DFT results

Task: estimate the r2SCAN+rVV10 result for Sr<sub>4</sub>OI<sub>6</sub> in P6<sub>3</sub>mc.
Answer: change of the mean refractive index with pressure 23.25 10⁻³ per GPa, largest stress-optic coefficient 5.32 per TPa, largest acousto-optic figure of merit for longitudinal sound 16.1 10⁻¹⁵ s³/kg and largest Brillouin figure n⁷p²/ρv 248.3 10⁻⁹ m² s/kg

Q: What does r2SCAN+rVV10 give for CsBrF2 in R-3m?
A: The change of the mean refractive index with pressure is 24.80 10⁻³ per GPa, the largest stress-optic coefficient is 12.7 per TPa, the largest acousto-optic figure of merit for longitudinal sound is 21.47 10⁻¹⁵ s³/kg and the largest Brillouin figure n⁷p²/ρv is 333.4 10⁻⁹ m² s/kg.

Task: estimate the r2SCAN+rVV10 result for cesium hexabromotellurate(IV) (Cs<sub>2</sub>TeBr<sub>6</sub>) in P-3m1.
Answer: change of the mean refractive index with pressure 70.44 10⁻³ per GPa, largest stress-optic coefficient 47.1 per TPa, largest acousto-optic figure of merit for longitudinal sound 165.58 10⁻¹⁵ s³/kg and largest Brillouin figure n⁷p²/ρv 1196.2 10⁻⁹ m² s/kg

Q: What does r2SCAN+rVV10 give for the cesium gold hydride CsAuH<sub>3</sub> in I4/mmm?
A: The change of the mean refractive index with pressure is 83.73 10⁻³ per GPa, the largest stress-optic coefficient is 179.7 per TPa, the largest acousto-optic figure of merit for longitudinal sound is 767.72 10⁻¹⁵ s³/kg and the largest Brillouin figure n⁷p²/ρv is 2756.5 10⁻⁹ m² s/kg.

Q: What does r2SCAN+rVV10 give for the strontium ruthenium hydride Sr<sub>2</sub>RuH<sub>6</sub> in Fm-3m?
A: The change of the mean refractive index with pressure is 8.04 10⁻³ per GPa, the largest stress-optic coefficient is 4.18 per TPa, the largest acousto-optic figure of merit for longitudinal sound is 3.11 10⁻¹⁵ s³/kg and the largest Brillouin figure n⁷p²/ρv is 102 10⁻⁹ m² s/kg.

Q: What does r2SCAN+rVV10 give for Na2RuONCl5 in Pmn21?
A: The change of the mean refractive index with pressure is 39.76 10⁻³ per GPa, the largest acousto-optic figure of merit for longitudinal sound is 40.99 10⁻¹⁵ s³/kg and the largest Brillouin figure n⁷p²/ρv is 700.7 10⁻⁹ m² s/kg.

Q: What does r²SCAN give for the potassium fluoride KF<sub>3</sub> in P4/mbm?
A: The change of the mean refractive index with pressure is 21.74 10⁻³ per GPa, the largest stress-optic coefficient is 207.68 per TPa, the largest acousto-optic figure of merit for longitudinal sound is 41.49 10⁻¹⁵ s³/kg and the largest Brillouin figure n⁷p²/ρv is 1186.4 10⁻⁹ m² s/kg.

Q: What does r²SCAN give for praseodymium stannate (Pr<sub>2</sub>Sn<sub>2</sub>O<sub>7</sub>) in Fd-3m?
A: The change of the mean refractive index with pressure is -1.87 10⁻³ per GPa, the largest stress-optic coefficient is 4.43 per TPa, the largest acousto-optic figure of merit for longitudinal sound is 1.50 10⁻¹⁵ s³/kg and the largest Brillouin figure n⁷p²/ρv is 21.9 10⁻⁹ m² s/kg.

Q: What does r²SCAN give for RbBeBr3 in R3m?
A: The change of the mean refractive index with pressure is 89.04 10⁻³ per GPa, the largest stress-optic coefficient is 28.4 per TPa and the largest acousto-optic figure of merit for longitudinal sound is 165.78 10⁻¹⁵ s³/kg.

Q: What does r2SCAN+rVV10 give for thallium hydroxide (TlOH) in P2<sub>1</sub>?
A: The change of the mean refractive index with pressure is 104.95 10⁻³ per GPa, the largest acousto-optic figure of merit for longitudinal sound is 958.72 10⁻¹⁵ s³/kg and the largest Brillouin figure n⁷p²/ρv is 4637.9 10⁻⁹ m² s/kg.

Task: estimate the r2SCAN+rVV10 result for Cs<sub>2</sub>Ba<sub>2</sub>NH<sub>3</sub> in R-3m.
Answer: change of the mean refractive index with pressure 36.35 10⁻³ per GPa, largest stress-optic coefficient 67.89 per TPa, largest acousto-optic figure of merit for longitudinal sound 49.8 10⁻¹⁵ s³/kg and largest Brillouin figure n⁷p²/ρv 1376.6 10⁻⁹ m² s/kg

Q: What does r2SCAN+rVV10 give for CaHgOBr<sub>2</sub> in P2<sub>1</sub>/m?
A: The change of the mean refractive index with pressure is 22.85 10⁻³ per GPa, the largest stress-optic coefficient is 39 per TPa, the largest acousto-optic figure of merit for longitudinal sound is 34.91 10⁻¹⁵ s³/kg and the largest Brillouin figure n⁷p²/ρv is 746.9 10⁻⁹ m² s/kg.

Q: What does r2SCAN+rVV10 give for the rubidium selenide Rb<sub>2</sub>Se<sub>3</sub> in Cmc2<sub>1</sub>?
A: The change of the mean refractive index with pressure is 106.59 10⁻³ per GPa, the largest stress-optic coefficient is 103.7 per TPa, the largest acousto-optic figure of merit for longitudinal sound is 483.5 10⁻¹⁵ s³/kg and the largest Brillouin figure n⁷p²/ρv is 5687.3 10⁻⁹ m² s/kg.

Q: What does r2SCAN+rVV10 give for PbCuSeF in P4/nmm?
A: The change of the mean refractive index with pressure is -3.23 10⁻³ per GPa, the largest stress-optic coefficient is 35.8 per TPa, the largest acousto-optic figure of merit for longitudinal sound is 23.48 10⁻¹⁵ s³/kg and the largest Brillouin figure n⁷p²/ρv is 627.6 10⁻⁹ m² s/kg.

Task: estimate the r²SCAN result for Tl4HgI4Br2 in P4/mnc.
Answer: change of the mean refractive index with pressure 102.64 10⁻³ per GPa, largest stress-optic coefficient 73.31 per TPa, largest acousto-optic figure of merit for longitudinal sound 409.15 10⁻¹⁵ s³/kg and largest Brillouin figure n⁷p²/ρv 2169.8 10⁻⁹ m² s/kg

Q: What does r2SCAN+rVV10 give for epsilon-oxovanadium(V) phosphate in Cc?
A: The change of the mean refractive index with pressure is 16.30 10⁻³ per GPa, the largest stress-optic coefficient is 9.57 per TPa, the largest acousto-optic figure of merit for longitudinal sound is 28.3 10⁻¹⁵ s³/kg and the largest Brillouin figure n⁷p²/ρv is 872.8 10⁻⁹ m² s/kg.

Q: What does r²SCAN give for the cesium lithium bromide CsLiBr<sub>2</sub> in I-42d?
A: The change of the mean refractive index with pressure is 39.11 10⁻³ per GPa, the largest stress-optic coefficient is 7.8 per TPa and the largest acousto-optic figure of merit for longitudinal sound is 41.25 10⁻¹⁵ s³/kg.

Task: estimate the r²SCAN result for orthorhombic lanthanum rhodium oxide.
Answer: change of the mean refractive index with pressure -5.05 10⁻³ per GPa, largest stress-optic coefficient 30.95 per TPa, largest acousto-optic figure of merit for longitudinal sound 28.85 10⁻¹⁵ s³/kg and largest Brillouin figure n⁷p²/ρv 492.1 10⁻⁹ m² s/kg

Task: estimate the r2SCAN+rVV10 result for Ba<sub>2</sub>CaTeO<sub>6</sub> in Fm-3m.
Answer: change of the mean refractive index with pressure 1.32 10⁻³ per GPa, largest stress-optic coefficient 0.5 per TPa, largest acousto-optic figure of merit for longitudinal sound 0.12 10⁻¹⁵ s³/kg and largest Brillouin figure n⁷p²/ρv 8.4 10⁻⁹ m² s/kg

Task: estimate the r2SCAN+rVV10 result for calcium bromide chloride (CaBrCl) in Pmn2<sub>1</sub>.
Answer: change of the mean refractive index with pressure 18.41 10⁻³ per GPa, largest stress-optic coefficient 12.8 per TPa and largest acousto-optic figure of merit for longitudinal sound 11.42 10⁻¹⁵ s³/kg

Q: What does r2SCAN+rVV10 give for Cs<sub>3</sub>Cd<sub>2</sub>I<sub>2</sub>Br<sub>5</sub> in I4/mmm?
A: The change of the mean refractive index with pressure is 25.63 10⁻³ per GPa, the largest stress-optic coefficient is 12.62 per TPa, the largest acousto-optic figure of merit for longitudinal sound is 32.5 10⁻¹⁵ s³/kg and the largest Brillouin figure n⁷p²/ρv is 243.8 10⁻⁹ m² s/kg.

Task: estimate the r2SCAN+rVV10 result for cubic caesium lead chloride in Pm-3m.
Answer: change of the mean refractive index with pressure 33.31 10⁻³ per GPa, largest stress-optic coefficient 47.3 per TPa, largest acousto-optic figure of merit for longitudinal sound 49.95 10⁻¹⁵ s³/kg and largest Brillouin figure n⁷p²/ρv 877.9 10⁻⁹ m² s/kg

Task: estimate the r²SCAN result for FrBiF6 in R-3.
Answer: change of the mean refractive index with pressure 38.43 10⁻³ per GPa, largest stress-optic coefficient 16.45 per TPa and largest acousto-optic figure of merit for longitudinal sound 42 10⁻¹⁵ s³/kg

Q: What does r2SCAN+rVV10 give for the cesium rubidium potassium bromide Cs<sub>2</sub>RbKBr<sub>4</sub> in R-3m?
A: The change of the mean refractive index with pressure is 28.34 10⁻³ per GPa, the largest stress-optic coefficient is 25.9 per TPa, the largest acousto-optic figure of merit for longitudinal sound is 21.66 10⁻¹⁵ s³/kg and the largest Brillouin figure n⁷p²/ρv is 199.9 10⁻⁹ m² s/kg.